First-principles data

| Formula | Space group | System | Functional | Remark | Result |
|---|---|---|---|---|---|
| Rb2NiAs2 | C2/c | Au dopant on a Ni site (Au_Ni), 1 out of 6 | HSE06 | doubtful: it includes the strain energy of another functional's geometry | substitution energy E_sub 1.04 eV |
| Na2ScSbSe3S | Pm | - | PBEsol | - | formation energy from the elements -1.13 eV per atom |
| Sc4ZrNi2Bi | Fmmm | Mg dopant on a Bi site (Mg_Bi), 1 out of 4 | r2SCAN | - | DOS within ~0.4 eV of E_F 0.999 states/eV per atom |
| NaSbS2 | - | (001) film, thickness: approx. 11 Å | HSEsol | - | computed minimum direct band gap 0.802 eV |
| PdCuSn | I4/mmm | neutral antisite Sn on the Cu sublattice (Sn_Cu), calculated in a cell of 30 atoms | r2SCAN | - | mean outward NN displacement Δr around the defect 0.093 Å; maximum host-atom displacement 0.155 Å |
| Zr2Ni2Au | P4/mbm | Ti dopant on a Zr site (Ti_Zr), 1 out of 12 | r2SCAN | - | substitution energy E_sub 0.40 eV |
| Ti3TaC2N2 | R-3m | neutral H interstitial defect (H_i), supercell size: 32 atoms, reference: pure elements | optB86b-vdW | doubtful: it includes the strain energy of another functional's geometry | defect formation enthalpy ΔH_f 1.66 eV |
| TiNbRh6In4 | I4/mmm | - | r2SCAN | - | mass density 10.34 g/cm^3; mean NN distance 2.720 Å; lattice constant a 4.427 Å; c-axis lattice parameter 19.96 Å; average distance from Ti to its 8 nearest neighbors 2.654 Å; average distance from Nb to its 8 nearest neighbors 2.654 Å |